compound  system  method  remark  initial-state oxygen 1s core-electron binding energy minus its mean value in the film without defects [eV]  initial-state oxygen 1s core-electron binding energy minus that of the same atom without the defect [eV]
amorphous oxide of Ga and Zn in the atomic ratio 2:1  O atom (bonded to 3 Ga; 2.99 Å from the defect) at an O vacancy (charge 0; the missing O was bonded to 2 Ga and 1 Zn; nearest metals Ga at 1.4 Å, Ga at 1.7 Å, Zn at 2.1 Å, Ga at 3.5 Å and Ga at 3.8 Å)  r2SCAN meta-GGA  not checked against measurements; a learned potential made the glass; with the core hole its sign may differ  -0.20  -0.08
a-In2O3  O atom (bonded to 4 In; 3.82 Å from the defect) at interstitial H (charge -1; as a hydroxyl; nearest metals In at 2.6 Å, In at 2.7 Å, In at 2.7 Å, In at 2.9 Å and In at 2.9 Å)  r2SCAN meta-GGA  not checked against measurements; a learned potential made the glass; metals trap two of the electrons, and in HSE06 such forms are almost never as stable as charge +1; includes a lasting rearrangement of the glass; without the cell's charged background, about 0.2 eV higher per unit of positive charge; with the core hole its sign may differ  0.37  -0.07
amorphous oxide of In and Ga in the atomic ratio 2:1  O atom (bonded to 3 In and 1 Ga; 3.87 Å from the defect) at interstitial H (charge +1; as a hydroxyl; nearest metals In at 2.6 Å, In at 2.8 Å, In at 2.8 Å, Ga at 3.3 Å and In at 3.6 Å)  r2SCAN meta-GGA  not checked against measurements; a learned potential made the glass; without the cell's charged background, about 0.2 eV higher per unit of positive charge; with the core hole its sign may differ  -0.18  -0.14
amorphous oxide of Ga and Zn in the atomic ratio 1:5  O atom (bonded to 2 Ga and 1 Zn; 2.96 Å from the defect) at an O vacancy (charge 0; the missing O was bonded to 2 Ga and 1 Zn; nearest metals Ga at 1.5 Å, Ga at 1.5 Å, Zn at 2.1 Å, Zn at 3.0 Å and Zn at 3.4 Å)  r2SCAN meta-GGA  not checked against measurements; a learned potential made the glass; with the core hole its sign may differ  0.13  -0.18
amorphous oxide of In and Zn in the atomic ratio 2:1  O atom (bonded to 4 In; 3.28 Å from the defect) at an O vacancy (charge +2; the missing O was bonded to 4 In; nearest metals In at 2.1 Å, In at 2.3 Å, In at 2.5 Å, In at 2.6 Å and In at 3.3 Å)  r2SCAN meta-GGA  not checked against measurements; a learned potential made the glass; without the cell's charged background, about 0.2 eV higher per unit of positive charge; with the core hole its sign may differ  0.07  0.14
amorphous oxide of In and Zn in the atomic ratio 1:2  O atom (bonded to 3 In and 1 Zn; 2.46 Å from the defect) at interstitial H (charge +1; as a hydroxyl; nearest metals Zn at 2.5 Å, In at 2.6 Å, Zn at 2.6 Å, Zn at 2.6 Å and In at 3.0 Å)  r2SCAN meta-GGA  not checked against measurements; a learned potential made the glass; includes a lasting rearrangement of the glass; without the cell's charged background, about 0.2 eV higher per unit of positive charge; with the core hole its sign may differ  -0.07  -0.16
amorphous oxide with a metal composition of In:Ga:Zn = 10:1:1  O atom (bonded to 3 In; 1.74 Å from the defect) at interstitial H (charge -1; as a hydroxyl; nearest metals In at 2.3 Å, Zn at 2.4 Å, In at 2.5 Å, In at 2.7 Å and In at 2.9 Å)  r2SCAN meta-GGA  not checked against measurements; a learned potential made the glass; it may ionize in a larger cell; metals trap two of the electrons, and in HSE06 such forms are almost never as stable as charge +1; includes a lasting rearrangement of the glass; without the cell's charged background, about 0.2 eV higher per unit of positive charge; with the core hole its sign may differ  -0.06  0.21
a-Ga2O3  O atom (bonded to 3 Ga; 3.23 Å from the defect) at an O vacancy (charge +2; the missing O was bonded to 3 Ga; nearest metals Ga at 1.9 Å, Ga at 1.9 Å, Ga at 2.0 Å, Ga at 3.1 Å and Ga at 3.2 Å)  r2SCAN meta-GGA  not checked against measurements; a learned potential made the glass; without the cell's charged background, about 0.2 eV higher per unit of positive charge; with the core hole its sign may differ  0.28  0.08